Crystal & Space group & Method & Remark & Highest-frequency Γ mode without LO–TO splitting [cm-1] \\
\hline
MgGa2SiN4 & I-42m & r2SCAN+rVV10 & without LO-TO splitting & 812 \\
Zn(N3)2 & C2 & r2SCAN & without LO-TO splitting & 2230 \\